Calculated properties

We ran r2SCAN on SrPtP (P213) and found that its magnetic moment per atom is 0.0 μ_B/atom.
When Nb6Cu4Ga3 (P212121) is calculated with r2SCAN, the magnetic moment per atom is 0.0 μ_B/atom.
When SrBi2O3(TeO3) (Cmc21) is calculated with r2SCAN, the magnetic moment per atom is 0.0 μ_B/atom.
When BaHgTeS (Cmc21) is calculated with vdW-DF-cx, the magnetic moment per atom is 0.0 μ_B/atom.
We ran r2SCAN+rVV10 on Ti2GaO (P63/mmc) and found that its magnetic moment per atom is 0.0 μ_B/atom.
We ran r2SCAN on Dy2Sc3S6 (P-31c) (remark: 4f moments left out) and found that its magnetic moment per atom is 0.0 μ_B/atom.
When Zn2SeIBr (C222) is calculated with HSE06+D3, the magnetic moment per atom is 0.0 μ_B/atom.
We ran r2SCAN+rVV10 on Ca5MgP4 (Pm) and found that its magnetic moment per atom is 0.0 μ_B/atom.